GGA-PBEsol run on Ta5 cluster on Ti(0001), lowest form found, unreacted with the surface (remark: the same calculation in r2SCAN+rVV10 missed its lab check; the program warned about an electronic state; the slab's magnetism may be an artefact) finished: per-atom dissociation energy of the supported cluster into isolated adatoms = 1.15 eV, single-atom removal energy, referenced to an isolated adatom on the surface = 1.45 eV, E/atom above the bulk metal = 0.91 eV, energy released per atom on forming the adsorbed cluster from free gas-phase atoms (positive if exothermic) = 8.02 eV, dissociation energy into adsorbed 3-atom and 2-atom clusters = 1.36 eV